Calculated properties

According to r2SCAN+SOC, a neutral tungsten monovacancy (site 3 of 3) in Mo2W3NbC3 (space group P3m1) (36-atom simulation cell) has a near-Fermi-level density of states (DOS, window half-width ≈ 0.4 eV) of 0.420 states/eV per atom.
According to HSE03, a neutral aluminum monovacancy in Al3CuLa3Si2 (space group P31m) (27-atom simulation cell) has a near-Fermi-level density of states (DOS, window half-width ≈ 0.4 eV) of 0.390 states/eV per atom.
At the MS1 level, a neutral gold monovacancy (next to 3 Au and 11 Nb) in Au3Nb13 (space group Amm2) (32-atom simulation cell) shows a near-Fermi-level density of states (DOS, window half-width ≈ 0.4 eV) of 0.898 states/eV per atom.
At the r²SCAN level, a neutral ruthenium monovacancy in AlCoRu (space group F-43m) (24-atom simulation cell) shows a near-Fermi-level density of states (DOS, window half-width ≈ 0.4 eV) of 0.775 states/eV per atom, a degree of spin polarisation around E_F of -23.30 %, a total spin magnetic moment of the cell of 20.39 μB and a maximum local spin moment of 1.945 μB.
According to GGA-PBEsol, Ag substituting for Au in Nb3Au (space group P4/mmm) (1 in 8) has a near-Fermi-level density of states (DOS, window half-width ≈ 0.4 eV) of 0.893 states/eV per atom.
According to r²SCAN, WTa2B6 (space group R-3m) has a near-Fermi-level density of states (DOS, window half-width ≈ 0.4 eV) of 0.334 states/eV per atom, a Hill shear modulus of 185.4 GPa, a VRH Young's modulus of 463.6 GPa, a ΔE_mix vs. P6/mmm TaB2 and P6/mmm WB2 of -0.793 meV atom⁻¹, a Poisson's ratio (Voigt–Reuss–Hill average) of 0.250 and a speed of sound (longitudinal, polycrystalline) of 6.685 km s⁻¹.
According to GGA-PBEsol, a neutral magnesium monovacancy (site 1 of 3) in Y4Mg5Sr (space group P4/mmm) (40-atom simulation cell) has a near-Fermi-level density of states (DOS, window half-width ≈ 0.4 eV) of 1.040 states/eV per atom.
At the HSE level, ZrYGe (space group I4/mmm) shows a near-Fermi-level density of states (DOS, window half-width ≈ 0.4 eV) of 0.852 states/eV per atom.
At the r²SCAN level, a neutral Ga-on-Al antisite (site 1 of 3) in Sr2ZnGa3Al4 (space group P-4m2) (40-atom cell) shows a near-Fermi-level density of states (DOS, window half-width ≈ 0.4 eV) of 0.227 states/eV per atom.
According to r2SCAN-L, silver substituting for manganese in SnCo2Mn (space group Fm-3m) (12.5% Ag doping) has a near-Fermi-level density of states (DOS, window half-width ≈ 0.4 eV) of 0.495 states/eV per atom, a degree of spin polarisation around E_F of 18.37 %, a total spin magnetic moment of the cell of 37.57 μB and a maximum local spin moment of 3.313 μB.
According to r²SCAN, carbon substituting for nitrogen (site 1 of 5) in Al5InN5As (space group P3m1) (site fraction 1/15) has a near-Fermi-level density of states (DOS, window half-width ≈ 0.4 eV) of 0.059 states/eV per atom.
According to N12, CaTaPd6 (space group P4/mmm) has a near-Fermi-level density of states (DOS, window half-width ≈ 0.4 eV) of 0.340 states/eV per atom.
At the HSE03 level, indium substituting for tin (site 2 of 2) in Sn2NbZrS8 (space group Pm) (site fraction 1/8) shows a near-Fermi-level density of states (DOS, window half-width ≈ 0.4 eV) of 0.171 states/eV per atom.
At the v2-sregTM level, a neutral aluminum monovacancy in AlCr (space group P4/nmm) (32-atom simulation cell) shows a near-Fermi-level density of states (DOS, window half-width ≈ 0.4 eV) of 0.666 states/eV per atom.
At the r2SCAN+SOC level, a neutral ruthenium monovacancy (next to 4 Nb and 8 Ru) in Ru6NbTi (space group P4/mmm) (32-atom simulation cell) shows a near-Fermi-level density of states (DOS, window half-width ≈ 0.4 eV) of 1.124 states/eV per atom.
At the GAM level, Rh12Zr3Sc (space group P4/mmm) shows a near-Fermi-level density of states (DOS, window half-width ≈ 0.4 eV) of 0.976 states/eV per atom.
At the r²SCAN level, V3TiS8 (space group Immm) shows a near-Fermi-level density of states (DOS, window half-width ≈ 0.4 eV) of 0.658 states/eV per atom.
According to HSE, AuYLaSi3 (space group Fmmm) has a near-Fermi-level density of states (DOS, window half-width ≈ 0.4 eV) of 0.275 states/eV per atom.
According to r²SCAN, zirconium substituting for niobium in Mo5Nb4 (space group I4/mmm) (site fraction 1/12) has a near-Fermi-level density of states (DOS, window half-width ≈ 0.4 eV) of 0.613 states/eV per atom.
At the HSE level, Al8CoTi3 (space group P2/m) shows a near-Fermi-level density of states (DOS, window half-width ≈ 0.4 eV) of 0.326 states/eV per atom.
At the mBEEF level, copper substituting for palladium (site 2 of 4) in Sn2AgPd9 (space group P4/mmm) (site fraction 1/18) shows a near-Fermi-level density of states (DOS, window half-width ≈ 0.4 eV) of 0.658 states/eV per atom.
According to r2SCAN+SOC, Cd substituting for Zn in MgAuZn2 (space group I4/mmm) (1 in 16) (remark: doubtful) has a near-Fermi-level density of states (DOS, window half-width ≈ 0.4 eV) of 0.222 states/eV per atom.
At the MS-B86bl level, NbTa4Ti3C4 (space group P3m1) shows a near-Fermi-level density of states (DOS, window half-width ≈ 0.4 eV) of 0.637 states/eV per atom.
According to GGA-PBEsol, Cd substituting for Ag (site 6 of 6) in Ag11CuSn3Sb (space group Pmm2) (1 in 22) has a near-Fermi-level density of states (DOS, window half-width ≈ 0.4 eV) of 0.258 states/eV per atom.